DFT results

At the DFT-PBEsol level, NiPt3Si6V2 in Fmm2, #42 shows an enthalpy of formation of -0.4 eV per atom.

At the DFT-PBEsol level, the (100) surface plane of La5Mg6Sr in Immm, #71 (8.3 Å film) shows an E_surf of 0.8 J m⁻².

At the AM05 level, ordered In0.2Ga0.2Al0.6P in P1, #1 shows a calculated largest gap near E_F of 1.347 eV and a calculated energy of the lowest unoccupied state relative to the highest occupied state of 1.347 eV.

According to PET-OMAD-S (machine-learned potential), SiTiZr in P4/nmm, #129 has a lowest zone-centre optic mode frequency (negative when imaginary) of 135.2 1/cm.

According to DFT-HSE06, ordered Be2Hf0.75Zr0.25 in Fmmm, #69 has a volume per atom of 13 Å^3/atom.

According to DFT-HSE06, arsenic on the sulfur site (site 4 of 4) in a sheet of ordered W0.2Mo0.8S0.8Se1.2 (12.5% As) (remark: doubtful: a hybrid seldom loses a moment, so this one has probably kept a false state from its start) has a calculated largest gap near E_F of 1.796 eV, a calculated energy of the lowest unoccupied state relative to the highest occupied state of 0.000 eV, a total magnetic moment per cell of 0.003 μB and a maximum local spin moment of 0.000 μB.

At the rev-vdW-DF2 level, an ultrathin sheet of ordered Sn0.5Ge0.5Sb2Te4 in C2/m, #12 (2 layers) shows a calculated energy gap of 0.4 eV.

At the DFT-PBEsol level, a neutral cobalt-site vacancy (site 3 of 3) in AlCo6Ge in P4/mmm, #123 (32-atom cell) shows a mean outward NN displacement Δr around the defect of -0.135 Å and a largest displacement magnitude among host-lattice atoms of 0.199 Å.